Simulation summary

At the r²SCAN level, ordered Cd0.6Zn0.4Se0.4Te0.6 (space group Imm2, #44) shows an orientationally averaged effective hole mass (harmonic average) of 0.240 m₀. According to GGA-PBEsol, scheelite-type YAsO4 has an orientationally averaged effective hole mass (harmonic average) of 1.743 m₀, a G_H of 73.14 GPa, a VRH-averaged elastic modulus E of 189.8 GPa, an elastic stiffness c11 of 271.4 GPa and an elastic stiffness c12 of 129.6 GPa. At the N12 level, As2SSe2 (space group R-3m, #166) (remark: doubtful) shows an orientationally averaged effective hole mass (harmonic average) of 0.388 m₀. At the r2SCAN+D4 level, AgRbCs4O2Te (space group P4/mmm, #123) (remark: doubtful) shows an orientationally averaged effective hole mass (harmonic average) of 1.682 m₀. According to GGA-PBEsol, ordered Mg0.25Cd0.5Zn0.25S (space group R3m, #160) has an orientationally averaged effective hole mass (harmonic average) of 0.434 m₀, a G_H of 20.03 GPa, a VRH-averaged elastic modulus E of 54.33 GPa, an elastic stiffness c11 of 94.41 GPa and an elastic stiffness c12 of 48.14 GPa. According to r²SCAN, LaYCu2O2Te2 (space group P4mm) has an orientationally averaged effective hole mass (harmonic average) of 0.466 m₀, an elastic stiffness c11 of 158.0 GPa, an elastic stiffness c12 of 43.27 GPa, an elastic stiffness c13 of 52.22 GPa and an elastic stiffness c33 of 94.95 GPa. At the MGGAC level, CuY3O6 (space group P-1, #2) (remark: doubtful) shows an orientationally averaged effective hole mass (harmonic average) of 1.406 m₀. At the GGA-PBEsol level, ordered Mg0.25Zn0.75Se0.75Te0.25 (space group P3m1, #156) shows an orientationally averaged effective hole mass (harmonic average) of 0.267 m₀, a G_H of 22.08 GPa, a VRH-averaged elastic modulus E of 58.46 GPa, an elastic stiffness c11 of 86.95 GPa and an elastic stiffness c12 of 42.32 GPa. At the MS1 level, BaGeF4 (space group P4/mmm, #123) shows an orientationally averaged effective hole mass (harmonic average) of 2.399 m₀. At the GGA-PBEsol level, RaSrMgMoO6 (space group F-43m) (remark: doubtful) shows an orientationally averaged effective hole mass (harmonic average) of 1.637 m₀. At the HSE level, GaTlK2Se6 (space group Cm, #8) shows an orientationally averaged effective hole mass (harmonic average) of 0.487 m₀. At the LDA level, Zn5S4Se (space group I-4) shows an orientationally averaged effective hole mass (harmonic average) of 0.315 m₀. According to r2SCAN+D3(BJ), ordered Na0.5Li0.5CuS (space group Imm2, #44) has an orientationally averaged effective hole mass (harmonic average) of 0.343 m₀ and an E_mix (ref. NaCuS and LiCuS, both P63/mmc) of 16.45 meV/atom. According to r²SCAN, Zr2Co2BiSb (space group P-4m2) (1 + 1 superlattice) has an orientationally averaged effective hole mass (harmonic average) of 1.227 m₀. At the r²SCAN level, ordered Hg0.2Zn0.8S0.8Te0.2 (space group R3m, #160) shows an orientationally averaged effective hole mass (harmonic average) of 0.294 m₀. At the GAM level, AsSCl (space group P63mc) shows an orientationally averaged effective hole mass (harmonic average) of 1.137 m₀. According to r²SCAN, Ga2Sr3O6 (space group I4/mmm, #139) has an orientationally averaged effective hole mass (harmonic average) of 1.126 m₀. According to revTPSS, Cd2SnGeP4 (space group I-4) has an orientationally averaged effective hole mass (harmonic average) of 0.155 m₀. According to r²SCAN, GeSi6C7 (space group R3m, #160) has an orientationally averaged effective hole mass (harmonic average) of 0.593 m₀. At the TM level, InLiKCsCl6 (space group P3m1, #156) shows an orientationally averaged effective hole mass (harmonic average) of 1.634 m₀. At the EV93 level, ordered Mg0.5Hg0.5Te (space group I-42d, #122) shows an orientationally averaged effective hole mass (harmonic average) of 0.288 m₀. At the HSE level, ScInK2S4 (space group P-3m1, #164) (remark: doubtful) shows an orientationally averaged effective hole mass (harmonic average) of 0.583 m₀. According to GGA-PBEsol, CdBeSe2 (space group Cm, #8) has an orientationally averaged effective hole mass (harmonic average) of 0.314 m₀, a G_H of 27.85 GPa, a VRH-averaged elastic modulus E of 72.81 GPa, a VRH Poisson's ratio of 0.307 and an isotropic aggregate V_P of 4.334 km/s. According to vdW-DF2, Be5MgS2Te4 (space group P3m1, #156) has an orientationally averaged effective hole mass (harmonic average) of 0.469 m₀.